First-principles data

At the HSE level, a complex of nitrogen on the silicon site and the silicon vacancy in 3C-silicon carbide (lowest-energy structure on the migration pathway) (remark: a rival form or path lies close; not checked against measurements) shows a lowest principal value of the elastic dipole (positive if it expands the crystal) (charge -1, Fermi level at the valence band top) of -20.8 eV, a middle principal value of the elastic dipole (positive if it expands the crystal) (charge -1, Fermi level at the valence band top) of -19.0 eV and a highest principal value of the elastic dipole (positive if it expands the crystal) (charge -1, Fermi level at the valence band top) of -4.7 eV.
According to r²SCAN, a complex of substitutional boron and interstitial manganese in silicon (Si) (energetically preferred configuration in each charge state) has a lowest principal value of the elastic dipole (positive if it expands the crystal) (charge +1, Fermi level at the valence band top) of -7.0 eV, a middle principal value of the elastic dipole (positive if it expands the crystal) (charge +1, Fermi level at the valence band top) of -4.0 eV and a highest principal value of the elastic dipole (positive if it expands the crystal) (charge +1, Fermi level at the valence band top) of -4.0 eV.
At the r²SCAN level, tungsten on the hafnium site in monoclinic hafnium oxide (energetically preferred configuration in each charge state) (remark: not checked against measurements) shows a lowest principal value of the elastic dipole (positive if it expands the crystal) (charge +2, Fermi level at the valence band top) of -12.3 eV, a middle principal value of the elastic dipole (positive if it expands the crystal) (charge +2, Fermi level at the valence band top) of -4.6 eV and a highest principal value of the elastic dipole (positive if it expands the crystal) (charge +2, Fermi level at the valence band top) of -2.0 eV.
At the HSE level, interstitial tantalum in aluminum nitride (AlN) (lowest-energy structure on the migration pathway) (remark: the supercell may bias an open shell's anisotropy; not checked against measurements) shows a lowest principal value of the elastic dipole (positive if it expands the crystal) (charge +2, Fermi level at the valence band top) of 17.1 eV, a middle principal value of the elastic dipole (positive if it expands the crystal) (charge +2, Fermi level at the valence band top) of 20.4 eV and a highest principal value of the elastic dipole (positive if it expands the crystal) (charge +2, Fermi level at the valence band top) of 40.4 eV.